vitreous Al$_3$O$_3$N, reaction Al-O + NH3 → Al-NH2 + H-O of one molecule with one Al-O bond, at one 1.98 Å bond picked as typical, with the attacked Al bonded to 3 O and 2 N, and the leaving O to 3 Al at angles of 88° and 123° to the bond, before the molecule comes; r²SCAN+rVV10 (remark: a learned potential made the glass); Bader charge of the attacked Al 2.47 e; Bader charge of the leaving O -1.69 e